Calculated properties

## 1,2,4-triazole adsorbed on Si(100)-(2×1), with one H on each dimer atom, molecularly adsorbed at 0.85 per nm²
HSE06-D3//r²SCAN+rVV10 results
remark: not checked against measurements
adsorption energy (negative if bound): -0.30 eV

## amorphous In-Zn oxide (In:Zn = 1:2), O atom (bonded to 3 In and 1 Zn; to 2 In and 1 Zn without the defect; 3.57 Å from the defect) at an O vacancy holding one H (charge -1; as H on metal; the missing O was bonded to 2 In and 2 Zn; nearest metals Zn at 1.9 Å, Zn at 2.0 Å, In at 2.2 Å, In at 2.4 Å and Zn at 3.3 Å)
r²SCAN results
remark: not checked against measurements; a learned potential made the glass; it may ionize in a larger cell; metals trap two of the electrons, and in HSE06 such forms are almost never as stable as charge +1; without the cell's charged background, about 0.2 eV higher per unit of positive charge; with the core hole its sign may differ
initial-state O 1s binding-energy shift (relative to its element's mean in the defect-free film): -0.27 eV
initial-state O 1s binding-energy shift (relative to the same atom without the defect): 0.07 eV

## amorphous Y2O3, one H2O molecule, at one cell's lowest site, centred 2.17 Å from the nearest atom of the undisturbed glass, closest contact H to O 1.32 Å, at rest
r²SCAN+rVV10 results
remark: a learned potential made the glass; for the intact gas, which may also react with the glass
harmonic wavenumber of the guest with the glass held still (7th highest mode): 440 cm-1
harmonic wavenumber of the guest with the glass held still (8th highest mode): 350 cm-1
harmonic wavenumber of the guest with the glass held still (9th highest mode): 290 cm-1

## the gas-phase ion-pair formation e⁻ + NbBr2 → NbBr⁺ + Br⁻ + e⁻
PBE0-D3(BJ)//ωB97X-D3(BJ) results
remark: not checked against measurements
thermochemical threshold energy at 0 K: 8.21 eV

## clean Ru(0001), ordered monolayer of the thiol C6H6S (R-SH → RS* + ½ H2, R = phenyl), molecular coverage 3.97 nm⁻², 2 per periodic cell
r²SCAN+rVV10 on rev-vdW-DF2 geometries results
remark: this kind of calculation missed its lab check; such changes were mostly too negative
change in work function on coating: -2.11 eV

## amorphous InGaZnO4 with 6.9 OH per nm², etch step *In + *OH + HCl(g) + H2O(g) → *In-Cl + H2O(g) + H2O(g) (HCl turning OH into H2O, with H2O as the proton's relay, with its Cl going to In), 1.16 nm² cell
ωB97M-V//r²SCAN+rVV10 results
remark: not checked against measurements; one patch of a glass that a learned potential made; the surface is metastable, as it has a lower form
co-adsorption energy of both molecules before reaction (negative if bound): -0.87 eV
reaction energy (from the separated reactants to the separated products): -1.08 eV
reaction energy (from the separated reactants to the adsorbed products, before desorption): -2.02 eV
desorption energy of both gaseous products: 0.94 eV

## gaseous Mo(C4H6)(CO)3⁺, doublet, cation of: (butadiene)tricarbonylmolybdenum
ωB97X-D3(BJ) results
zero-point energy: 3.068 eV

## vacancy of oxygen at the 180-degree domain wall on (010) in polar orthorhombic (Pca21) HfO2, Pbca-like wall, tetragonal distortion reversed, polar layers in registry, charge state 0, defect at (0.25, 0.75, 0.25) in the nonpolar parent cell, 3-fold coordinated O site, one defect per 106 Å² of wall area
r²SCAN+rVV10 results
remark: not checked against measurements
binding energy to the wall (positive if they attract): 0.012 eV
size of its energy difference between the two domains: 0.000 eV

## gas-phase dissociative ionization e⁻ + Mo(MeCp)(NO) → Mo(NO) + MeCp⁺ + 2 e⁻
PBE0-D3(BJ)//ωB97X-D3(BJ) results
remark: not checked against measurements; a ground state's spin is unsure
thermochemical threshold energy at 0 K: 11.37 eV

## amorphous indium gallium zinc oxide with an atomic ratio of In:Ga:Zn = 1:3:2, 10 O atoms (those within 4 Å of the defect) at an O vacancy (charge 0; the missing O was bonded to 2 Ga and 1 Zn; nearest metals Ga at 1.6 Å, Ga at 1.7 Å, Zn at 1.8 Å, Ga at 3.7 Å and Zn at 3.9 Å)
r²SCAN results
remark: not checked against measurements; a learned potential made the glass
mean initial-state O 1s binding-energy shift (relative to the same atoms without the defect): 0.02 eV

## otherwise clean Si0.75Ge0.25(001)(2×1) of an unrelaxed epilayer lattice-locked to silicon, −1.0% biaxial strain, reaction H* + H* → H2(g) (recombinative desorption) at the two atoms of one dimer (Si-H and Ge-H), 2.36 nm² surface cell
RPBE//r²SCAN+rVV10 results
remark: not checked against measurements; one random arrangement of the alloy; other bonds change too; the surface rearranged as it relaxed
reaction energy (to the separated products): 1.10 eV
reaction energy (to the adsorbed products, before desorption): 1.13 eV
desorption energy of the gaseous product: -0.03 eV

## amorphous indium gallium zinc oxide with an atomic ratio of In:Ga:Zn = 2:2:1, Zn atom (neighbours O at 1.92, 1.94, 1.97 and 1.99 Å; nearest metal Ga at 3.16 Å; 2.46 Å from the defect) at interstitial H (charge +1; as a hydroxyl; nearest metals Zn at 2.5 Å, Zn at 2.7 Å, Ga at 2.8 Å, In at 2.8 Å and In at 2.9 Å)
r²SCAN results
remark: such values missed their lab check; a learned potential made the glass
quadrupole coupling C_Q of ⁶⁷Zn: -12.6 MHz
field-gradient asymmetry η: 0.80

## amorphous indium gallium zinc oxide with an atomic ratio of In:Ga:Zn = 2:3:1, O atom (neighbours Ga at 1.88 Å (which has 4 O), In at 2.08 Å (6 O), In at 2.16 Å (5 O); 3.24 Å from the defect) at an O vacancy holding two H (charge +1; as H2; the missing O was bonded to 1 In, 2 Ga and 1 Zn; nearest metals Ga at 2.1 Å, Ga at 2.3 Å, In at 2.4 Å, Zn at 2.8 Å and Ga at 3.4 Å)
HSE06 on r²SCAN geometries results
remark: not checked against measurements; a learned potential made the glass; this form is never the stable one in HSE06
isotropic ¹⁷O hyperfine coupling: -106 MHz
principal ¹⁷O hyperfine value (smallest in size): -97.0 MHz
principal ¹⁷O hyperfine value (middle in size): -98.0 MHz
principal ¹⁷O hyperfine value (largest in size): -124 MHz

## Pca2_1 HfO2:Sn with 6.25% Sn on the cation sublattice and 3.12% uncompensated O vacancies on the O sublattice, stress-free, Hf30Sn2O62 SQS supercell, one configuration
r²SCAN+rVV10 results
density: 10.281 g/cm³
effective polar phonon frequency: 302 cm-1

## oxygen interstitial (O_i) in amorphous In-Zn oxide with In:Zn = 1:5, at a site where it rests at charge 0 as a peroxide ion, with O bonded to Zn at 1.99 Å, In at 2.21 Å, and O bonded to Zn at 2.03 Å, In at 2.20 Å, In at 2.47 Å
DD-PBE0 results
remark: a learned potential made the glass; not checked against measurements, and a related check on crystals missed; one site in one model
transition level below conduction band (0/-2): 1.03 eV
transition level above valence band (0/-2): 1.80 eV

## diffusion of the Ni vacancy in bulk fluorite NiSi2
GGA-PBEsol results
remark: not checked against measurements
migration barrier: 2.15 eV

## a free-standing (100) film of 6 cation layers cut from antipolar orthorhombic (Pbca) Hf0.5Zr0.5O2, indexed on a 10.0 × 5.2 × 5.1 Å cell, Hf and Zr in alternate planes, bare
r²SCAN+rVV10 results
remark: not checked against measurements; the k-mesh can miss a band edge
ionisation energy (mean of both faces): 7.40 eV
electron affinity (mean of both faces): 3.26 eV
calculated band gap (counting any surface states): 4.14 eV

## gas-phase dissociative electron attachment e⁻ + Mg(tBu)Cl → Mg(tBu) + Cl⁻
ωB97M-V//ωB97X-D3(BJ) results
remark: not checked against measurements
thermochemical threshold energy at 0 K: 1.25 eV

## outward nitrogen transport at the (111)-oriented rhodium surface, 1.8 N/nm², most stable site at 2.15–4.3 Å depth → most stable site at depth ≤ 2.15 Å
RPBE + harmonic transition-state theory on rescaled rev-vdW-DF2 geometries and vibrations results
log10 of the rate constant in s⁻¹ (200 °C): -4.2
log10 of the rate constant in s⁻¹ (300 °C): -1.2
log10 of the rate constant in s⁻¹ (400 °C): 0.8

## Ge–Ge oxidation by H2O2(aq) in the Ge(GeH3)3-GeH3 cluster model of Ge, microsolvated by 3 additional waters, 1 mol/L etchant, concerted oxidation
r²SCAN-D4/SMD//B3LYP-D4 results
remark: this method missed its lab check; the change with temperature is unreliable; B3LYP-D4 and ωB97M-V disagree, so the saddle may be misplaced; ωB97M-V's barriers for Ge and SiGe are far above those from measured etch rates
log10 of the Eyring rate per bond in s⁻¹ (80 °C, 1 mol/L of etchant): -5.2

## gaseous GeH3(CF3), name: (trifluoromethyl)germane
CCSD(T)//ωB97X-D3(BJ) results
remark: not checked against measurements; the ion is at best metastable
adiabatic electron affinity: -0.41 eV
anion vertical detachment energy: 1.50 eV

## rutile MgF2 (P42/mnm), interstitial C
r²SCAN with HSE06 band edges results
remark: a lower state may be missing; an unsure finite-size correction; the host's gap may be too narrow
transition level above valence band (+4/+2): 1.91 eV
transition level below conduction band (+4/+2): 7.56 eV
transition level above valence band (+2/0): 4.56 eV
transition level below conduction band (+2/0): 4.91 eV

## amorphous SiO2 with 4.1 OH per nm², carrying the product of O-H* + Mo(C6H6)2 → O-Mo(C6H6)(C6H6·H)*, reaction Mo(C6H6)(C6H6·H)* + H2 → Mo(C6H6·H)(H2)* + C6H6 (with further changes of bonds, with the co-reactant's H-H bond parted), 1.45 nm² cell, gas at 10 Pa
transition-state theory on rev-vdW-DF2//r²SCAN+rVV10 results
remark: not checked against measurements; a lower path may exist; from a constrained structure, not a true saddle; one patch of a glass that a learned potential made; the precursor's own reaction is doubtful; the slab has a lower form; with estimated vibrations
log10 of the rate constant of the reaction from the adsorbed state in s⁻¹ (250 °C): 0.0

## amorphous In-Zn mixed oxide with a molar In-to-Zn ratio of 1:3, H atom (of a hydroxyl; nearest O at 0.973 and 2.82 Å; its O has Zn at 1.94 Å (which has 4 O), Zn at 2.07 Å (4 O), In at 2.38 Å (6 O)) at interstitial H (charge -1; as a hydroxyl; nearest metals In at 2.4 Å, Zn at 2.5 Å, Zn at 2.6 Å, Zn at 2.8 Å and Zn at 2.9 Å)
LAK on r²SCAN geometries results
remark: such values missed their lab check, which had only other elements; a learned potential made the glass; it may ionize in a larger cell; metals trap two of the electrons, and in HSE06 such forms are almost never as stable as charge +1; includes a lasting rearrangement of the glass
quadrupole coupling C_Q of ²H: 0.272 MHz
field-gradient asymmetry η: 0.03

## beta-Si3N4 (P63/m), C on N's site, charge 0, spin 1/2, on the N site with 3 Si at a mean 1.73 Å, about C3h symmetry, nucleus: N with 3 Si at 1.73 to 1.74 Å, 2.88 Å from the atom with the most spin, mean of 6 alike
PBEsol on HSE06 geometries results
isotropic ¹⁴N hyperfine coupling a: 1.84 MHz
axial ¹⁴N hyperfine coupling b (A∥ = a + 2b): 0.88 MHz
quadrupole coupling eQVzz/h of ¹⁴N: -2.13 MHz
net spin on the atom (in its Voronoi cell): 0.014 electrons

## polar orthorhombic (Pca21) ZrO2 with Sc on 6.25% of the cation sites and compensating vacancies on 1.56% of the O sites, (001) film at -2% biaxial strain, one quasi-random Zr30Sc2O63 cell, single domain, axis 1 the long one and 3 along the polarization as counted from fluorite
r²SCAN results
remark: not checked against measurements; functionals disagree widely
piezoelectric constant e33: -0.55 C/m²

## isolated Ir adatom on Mo(110) under 1.5% biaxial compressive strain
r²SCAN+rVV10 results
remark: this method missed its lab check on metal adatoms
adsorption energy from the free atom (negative if bound): -7.414 eV

## α-Al2O3, Ni atom occupying an Al lattice site (Ni_Al), defect density 1e20 cm-3, -1 charge state, 2 unpaired spins, electron-phonon scattering not included
r²SCAN + T-matrix and Boltzmann transport results
remark: this method missed its lab check on dopants that give free carriers; leaves out scattering by the defect's spin or reorientation
mean phonon-defect scattering rate from the mass change alone (2 THz): 0.11 ns⁻¹
mean phonon-defect scattering rate from the mass change alone (3 THz): 0.68 ns⁻¹
mean phonon-defect scattering rate from the mass change alone (4 THz): 3.0 ns⁻¹
mean phonon-defect scattering rate from the mass change alone (6 THz): 52 ns⁻¹
mean phonon-defect scattering rate from the mass change alone (8 THz): 78 ns⁻¹
mean phonon-defect scattering rate from the mass change alone (12 THz): 35 ns⁻¹

## TaC (Fm-3m), vacancy-assisted Al migration, replacing tantalum, paired with a vacancy on the Ta sublattice, rich limits from elemental solids or vacancy formation energy falling to zero, secondary compounds ignored
PBEsol on r²SCAN geometries results
remark: the same calculation in r2SCAN missed its lab check; diffusion in real samples may be far faster
activation energy of diffusion with equilibrium vacancies (Ta-rich): 8.57 eV
activation energy of diffusion with equilibrium vacancies (C-rich): 8.14 eV

## Si(001)-(2×1) with all other surface sites capped by H, reaction PH3(g) → PH2* + H* (dissociative adsorption) at the two atoms of one dimer (bare Ge and bare Ge), 2.36 nm² surface cell
rev-vdW-DF2//r²SCAN+rVV10 results
remark: not checked against measurements
adsorption energy before reaction (negative if bound): -0.85 eV
reaction energy (from the separated reactants to the product): -1.53 eV

## amorphous indium gallium zinc oxide with an atomic ratio of In:Ga:Zn = 5:1:3, O atom (bonded to 4 In; 3.90 Å from the defect) at an O vacancy (charge 0; the missing O was bonded to 4 In; nearest metals In at 1.8 Å, In at 2.2 Å, In at 2.3 Å, In at 2.5 Å and In at 3.7 Å)
LAK on r²SCAN geometries results
remark: such values missed their lab check; a learned potential made the glass
quadrupole coupling C_Q of ¹⁷O: 2.12 MHz

## Si replacing Al at the coincidence heterointerface of RuAl(110) and the Ti-terminated (111) face of TiN, solute coverage 1 atom per 1.64 nm², 13:21 coincidence cell, 11.3° rotation, TiN strained 1.7% and -1.2%
GGA-PBEsol results
remark: not checked against measurements; an idealized interface, with no sites tried inside the TiN
segregation energy from a substitutional site in bulk RuAl (negative if bound) (most stable site): -0.25 eV